DFT results

Crystal, Space group, System, Functional, Remark, Result, observed
Sr2MnTiO5, Ima2, -, r²SCAN+U, -, net spin moment 0.00 μ_B/atom, -
D019 WIr₃(0001), -, -, r²SCAN, -, surface energy per unit area 2.78 J/m2, -
LaNi₂AsO₆(011), #1, -, r²SCAN+U+rVV10, -, surface energy per unit area 1.19 J/m2, -
Ca₇Mg₄PdO₁₂(213̄1), #156, -, r²SCAN, -, surface energy per unit area 1.03 J/m2, -
hatchite (TlAgPbAs₂S₅), -, -, r²SCAN+rVV10, -, net spin moment 0.00 μ_B/atom, -
TiNbC₂(101̄4), #166, -, r²SCAN, "on (10−14), O next to Nb, H to C", "E_FS(H₂O dissociation, adjacent fragments, r²SCAN) -0.50 eV", -
Na₂SiP₂, #72, -, a fit to the RPA's screening (on r²SCAN's bands), -, reciprocal screening length 1.13 Å⁻¹, -
YCoGa5, P4/mmm, (112) surface, r²SCAN, -, r2SCAN energy change on adsorption of H₂O without dissociation -0.85 eV, -
monoclinic barium bismuth oxide, #12, -, r²SCANh, -, computed minimum direct band gap 1.94 eV; mass per unit volume 7.97 g/cm³; formation energy ΔE_cp relative to the most competing phases -22 meV per atom, BaBiO3 (orthorhombic): density 7.88 g/cm³
chalcopyrite copper gallium disulfide, -, -, r²SCAN, -, DOS effective mass of electrons m_de 0.18 m_0; valence-band DOS effective mass 0.94 m_0; minimum interband spacing to the next-higher band over near-edge electron states 1.03 eV; smallest principal value of the conduction-band effective mass tensor 0.18 m_0; m*_e along the heaviest axis 0.19 m_0; energy separation between the CBM and the opposite-spin conduction band edge 0.00 eV, electron mass 0.13 m_e (phase-shift-difference)
KAg, #166, -, r²SCAN+rVV10, -, mass per unit volume 3.00 g/cm³; formation energy ΔE_cp relative to the most competing phases 98 meV per atom; cohesive energy (E_coh) 1.94 eV/atom; D(E_F) 0.34 per eV per atom, -
LaTb₁₈Os₃₅Si₃₆, #5, -, r²SCAN, -, mass per unit volume 11.64 g/cm³; formation energy ΔE_cp relative to the most competing phases 46 meV per atom; D(E_F) 0.50 per eV per atom, -